Computed values

- 4H-carborundum, Ir(C), 4H polytype, quasi-cubic (k) C site, charge -1, Ir relaxed off the site: GGA-PBEsol (remark: from a small supercell, whose images affect the defect strongly) on-site force constant of Ir along the softest direction 23.3 eV/Å², on-site force constant of Ir along the intermediate principal axis 24.0 eV/Å², on-site force constant of Ir along the stiffest direction 31.3 eV/Å²